An iron substitutional on tungsten in WSi2O6 (No. 15) (1 in 4) was studied in OFR2, where its net spin moment of the cell equals 4 μB and its largest spin moment on one atom equals 3.865 μB.
Y2AuSi2 (P4/mbm) was studied in LDA (remark: doubtful: it includes the strain energy of another functional's geometry), where its formation energy equals -0.89 eV per atom.
The (1 1 0) face of C54 titanium disilicide (6.2 Å film) was studied in HSE06 (remark: doubtful: it includes the strain energy of another functional's geometry), where its surface energy equals 2.15 J/m².
A neutral zinc-on-cadmium antisite (site 2 of 4) in Zn3Cd4MgO8 (No. 156) (48-atom cell) was studied in HISS, where its theoretical widest gap near the Fermi level equals 1.893 eV and its theoretical gap between filled and empty levels equals 1.893 eV.
Within HSEsol, the (1 1 0) face of Al4CuNi5 (No. 123) (4.1 Å film) is found to have a work function of 4.74 eV.
CuY5Te4 (No. 87) was studied in vdW-DF3-opt1, where its density of states within about 0.2 eV of the Fermi level equals 0.475 states/eV per atom.
Hf6C3N2O (No. 2) was studied in optB88-vdW, where its density of states within about 0.4 eV of the Fermi level equals 0.231 states/eV per atom.
Within HSE06+D3(BJ), an arsenic substitutional on sulfur (site 4 of 5) in Sn2Zr2S5Se3 (No. 156) (1 in 20) (remark: doubtful: a hybrid seldom loses a moment, so this one has probably kept a false state from its start) is found to have a theoretical widest gap near the Fermi level of 1.066 eV, a theoretical gap between filled and empty levels of 0.000 eV, a net spin moment of the cell of 0.000 μB and a largest spin moment on one atom of 0.000 μB.
Within r2SCAN+D3(BJ)-ATM, an atomically thin sheet of palladium(IV) fluoride (PdF4) (No. 64) (1 layer) is found to have a density of states within about 0.2 eV of the Fermi level of 0.478 states/eV per atom.
Within PBEsol, a neutral Sn-on-Si antisite (site 1 of 3) in Sn2Si3 (I-4m2) (30-atom cell) is found to have a theoretical gap between filled and empty levels of 0.000 eV.
Within LDA, the (0001) face of TaCs2Br6 (No. 164) (18.8 Å film) is found to have a work function of 3.75 eV.
Within PBEsol, the (010) surface of Cs2NH5 (Cm) (6.6 Å film) is found to have an ionization potential of 3.38 eV.
Within r2SCAN+rVV10, a lead substitutional on hafnium in hafnium dioxide (HfO2) (No. 29) (1 in 8) is found to have a theoretical widest gap near the Fermi level of 2.854 eV and a theoretical gap between filled and empty levels of 2.854 eV. Experimentally, undoped HfO2 (amorphous) has a band gap of 5.7 eV (electron energy loss spectroscopy).
The (0 0 1) face of Ir4Mn (No. 87) (7.6 Å film) was studied in r²SCAN (remark: not the ground state), where its surface energy equals 2.92 J/m².
Within r²SCAN, SnAu4Mg2 (No. 12) is found to have a density of states within about 0.4 eV of the Fermi level of 0.283 states/eV per atom.
Within r²SCAN, a neutral aluminum-on-cobalt antisite (14-fold site) in AlCoFe (No. 156) (36-atom cell, from the pure elements) is found to have a formation energy of 0.30 eV.
Within r²SCAN, a neutral oxygen vacancy (site 2 of 3) in La6NO5 (No. 12) (36-atom cell) is found to have a mean outward shift of the defect site's first shell of neighbours of 0.062 Å and a largest shift of a host atom of 0.071 Å.
Within optB88-vdW, an atomically thin sheet of ReMo2SSe5 (No. 8) (2 layers) is found to have a work function of 4.14 eV.
Within HSEsol+SOC, the (1 1 0) face of RhLaP (No. 109) (7.2 Å film) is found to have a work function of 3.40 eV.
FeAs4 (No. 12) was studied in PBEsol, where its lattice constant a equals 10.25 Å, its lattice constant b equals 3.733 Å, its lattice constant c equals 4.910 Å, its density equals 6.644 g/cm³, its mean distance to the nearest neighbour equals 2.318 Å and its β of the conventional cell equals 108.9 °.
The (1 0 0) face of Zr3GeO (No. 63) (7.0 Å film) was studied in r2SCAN+D3(BJ), where its work function equals 3.14 eV.
In3Te (P4/mmm) was studied in PBEsol, where its volume equals 27.3 Å³ per atom.
The (11-20) face of Al4CuNi2 (No. 166) (10.1 Å film) was studied in rev-vdW-DF2, where its density of states within about 0.2 eV of the Fermi level equals 0.367 states/eV per atom.
A neutral gold-on-yttrium antisite (next to 4 Al and 3 Au) in AlAu3Y4 (No. 25) (32-atom cell, from the pure elements) was studied in LDA (remark: doubtful: it includes the strain energy of another functional's geometry), where its formation energy equals 0.98 eV.
Within rev-vdW-DF2, As substituting for Se (site 3 of 4) in Hf3TiSe8 (P-3m1) (1 in 24) (remark: doubtful: it includes the strain energy of another functional's geometry) is found to have a substitution energy of 1.57 eV.
Within PBEsol, the (0 0 1) face of Ni8PtCo2 (No. 12) (5.4 Å film) is found to have a work function of 4.44 eV.
Within r2SCAN+rVV10, nickel monoxide (NiO) (No. 139) is found to have a net magnetic moment of 1.00 μB per atom.
Within r2SCAN+SOC, the (1 0 0) face of Pd3Se2 (No. 63) (3.6 Å film) is found to have a work function of 4.99 eV.
A neutral C interstitial in ZnIr2Sn2 (P-3m1) (30-atom cell) was studied in HSE06, where its density of states within about 0.4 eV of the Fermi level equals 0.226 states/eV per atom.
Within r²SCAN, Mo substituting for Ti (8-fold site) in Ti3Co5 (Cmmm) (1 in 12) (remark: doubtful: it includes the strain energy of another functional's geometry) is found to have a substitution energy of 1.24 eV.
Within HISS+SOC, the (1 1 0) face of Ta3HfSi2 (No. 42) (4.4 Å film) is found to have a density of states within about 0.2 eV of the Fermi level of 0.531 states/eV per atom.
TaZr3N4 (No. 166) was studied in HSE06, where its density of states within about 0.4 eV of the Fermi level equals 0.299 states/eV per atom.